First-principles data

Task: estimate the HSE06 result for Cr on In's site in InAl3P4 (P-43m) (an ordered alloy).
Answer: minimum Cr–P interatomic distance in charge state +1 2.34 Å, distance of the Cr atom from the lattice site, charge +1 0.02 Å, minimum Cr–P interatomic distance in charge state 0 2.39 Å, distance of the Cr atom from the lattice site, charge 0 0.09 Å, minimum Cr–P interatomic distance in charge state -1 2.43 Å and distance of the Cr atom from the lattice site, charge -1 0.00 Å